First-principles data

r2SCAN+rVV10 gives initially clean β-Si₃N₄(101̄0) with 4.5 N/nm² replaced by F (3 F per N) (1.32 nm² slab cell) (remark: a rebuilt layer, which a real surface needn't reach; from a provisional projection) a mean ICOHP of the intact back bonds to N before the modification (surface Si bonded to 2 F of the added atoms) of -9.70 eV and a mean ICOHP of the intact back bonds to N after the modification (surface Si bonded to 2 F of the added atoms) of -8.29 eV. r2SCAN+rVV10 predicts that O-covered TiN(100) at a coverage of 8.4 O atoms/nm², starting from the clean surface (0.71 nm² slab cell) (remark: a rebuilt layer, which a real surface needn't reach; from a provisional projection; the slab may be too thin) has a mean ICOHP of the intact back bonds to N before the modification (surface Ti bonded to 2 O of the added atoms) of -3.39 eV and a mean ICOHP of the intact back bonds to N after the modification (surface Ti bonded to 2 O of the added atoms) of -4.98 eV.